Calculated properties

formula; space group; theory; average bond length from Co to its 5 closest atoms [Å]
Ca₄MgCo₃S₈; Fmm2, no. 42; r²SCAN; 2.337